Calculated properties

Calculations on Sr2Ru2Si2C [C2/m, no. 12] with r²SCAN yield a D(EF) of 0.28 per eV per atom.
Calculations on intermetallic CuAu6Ga2 [C2/m, no. 12] with r²SCAN yield a D(EF) of 0.29 per eV per atom.
With r²SCAN, we obtain for intermetallic Fe5RhPt4 [Pmmm, no. 47] a D(EF) of 0.43 per eV per atom.
With r²SCAN, we obtain for intermetallic V4NiRu5 [P4/mmm, no. 123] a D(EF) of 0.78 per eV per atom.
With r²SCAN, we obtain for intermetallic MgCuAl [Fmmm, no. 69] a D(EF) of 0.25 per eV per atom.
With r²SCAN, we obtain for intermetallic BaAuIn2Sn [Imm2, no. 44] a D(EF) of 0.41 per eV per atom.
Calculations on intermetallic Ti2V2Mo3 [C2/m, no. 12] with r²SCAN yield a D(EF) of 0.91 per eV per atom.
Calculations on nickel arsenide (NiAs) [P-6m2, no. 187] with r²SCAN yield a D(EF) of 0.56 per eV per atom.